{"formula": "Fe2BiNbO6", "sg": "R3", "xc": "optB88-vdW", "net moment [μB/atom]": 0.8}
{"formula": "TiCoPtAl", "sg": "I-4m2", "xc": "PBEsol", "lowest optical phonon at the zone centre (negative if imaginary) [cm⁻¹]": 117.8}
{"formula": "MnCoPd2Ni8", "sg": "I4mm", "xc": "r2SCAN", "computed band gap [eV]": 0.0}
{"formula": "TiSSe", "case": "sheet, +4% uniaxial strain in its plane, at right angles to a shortest lattice vector", "xc": "GFN1-xTB (tight binding)", "energy relative to the unstrained cell [meV/atom]": 6.887, "uniaxial stress, positive in tension [N/m]": 1.627}
{"formula": "Si₂S₃", "sg": "P-31m", "xc": "LDA+SOC", "density of states within about 0.2 eV of the Fermi level [states/eV per atom]": 0.366}
{"formula": "CIP", "sg": "Pmmn", "xc": "r2SCAN+D3(BJ)", "energy of formation [eV/atom]": 0.9}
{"formula": "AuAgIn₂", "sg": "P3m1", "xc": "WC", "density of states within about 0.2 eV of the Fermi level [states/eV per atom]": 0.409}
{"formula": "cubic perovskite SrFeO₃", "case": "+1% biaxial strain in the (111) plane", "xc": "PBEsol+DMFT", "largest lasting moment of a d shell in the paramagnet [μB]": 3.729, "largest instantaneous moment of a d shell [μB]": 3.893}
{"formula": "Mg₂Ge₅ZnO₈", "sg": "P4mm", "case": "at 2 GPa", "xc": "r2SCAN+rVV10", "volume [Å³/atom]": 13}
{"formula": "C₁₀H₆F₆N₂O₂", "sg": "P-1", "case": "at 2 GPa", "xc": "r2SCAN+D3(BJ)", "hole mass (harmonic mean over directions) [m_e]": 3.323}
{"formula": "MnAu₅Ag₂", "sg": "I4/mmm", "xc": "r2SCAN+rVV10", "net moment [μB/atom]": 0.6}
{"formula": "La₄ZnCdAs₈", "sg": "I-42m", "case": "+1% uniaxial strain along [100]", "xc": "PET-OMat-S (machine-learned potential)", "volume [Å³/atom]": 25}